crystal	system	theory	remark	result
aqueous complexation reaction [Ru(H2O)6]3+ + CH5N = [Ru(CH5N)(H2O)5]3+ + H2O	ligand, in any protonation state: methylamine	ωB97M-V/SMD//B3LYP-D4 with no outer waters	this method missed its lab check; the method's mean absolute error on like measurements is 8.1 log units	log10 K_assoc at T = 25 °C 11.5; standard reaction free energy ΔG° at 25 °C -65.7 kJ mol⁻¹
amorphous form of InGaZnO4	O atom (bonded to 1 In and 2 Ga; to 1 In, 1 Ga and 1 Zn without the defect; 3.94 Å from the defect) at interstitial H (charge -1; as a hydroxyl; nearest metals Ga at 2.4 Å, Zn at 2.7 Å, In at 2.7 Å, Ga at 2.9 Å and Ga at 3.0 Å)	r²SCAN	such values missed their lab check; a learned potential made the glass; metals trap two of the electrons, and in HSE06 such forms are almost never as stable as charge +1; includes a lasting rearrangement of the glass	¹⁷O C_Q 5.48 MHz; EFG asymmetry parameter η 0.51
gas-phase dissociative electron attachment e⁻ + FeCp(SiH3)(CO)2 → Fe(SiH3)(CO)2 + Cp⁻	-	B2GP-PLYP-D3(BJ)//ωB97X-D3(BJ)	not checked against measurements; the double hybrid and the other functionals disagree; a ground state's spin is unsure	thermochemical threshold at 0 K 3.39 eV
Ti on Zr's site in a stack of monoclinic ZrO2(010) between TiN(001) electrodes with 5.5 more O per nm²	3.1 Å from the electrode's outer plane at interface 1, in the monoclinic ZrO2, at a site bonded to 7 O, 9.2×10¹³ per cm²	GGA-PBEsol	one site in one model; another form of the defect shifts it differently; only its sign was checked against measurements	electron injection barrier shift (positive = EWF increase) -0.04 eV